Simulation summary

When Nb9Fe2Ru (C2/m) ((001)-plane biaxial strain: +1%) is calculated with optB88-vdW, the calculated bandgap energy is 0.00 eV.
We ran rev-vdW-DF2 on ZrTaSeTe3 (P3m1) (+1% biaxial strain in the (0001) plane) (remark: without LO-TO splitting) and found that its highest optical phonon frequency at Γ is 241 cm⁻¹.
When RaAuTeF (P4/nmm) is calculated with EV93 (remark: doubtful), the orientationally averaged electronic relative permittivity εr,∞ is 7.792 and the zero-frequency electronic refractive index (directional average) is 2.792.
When TaSi (P-6m2) is calculated with GGA-PBEsol, the lowest optical phonon frequency at Γ (imaginary shown as negative) is 231.8 cm⁻¹.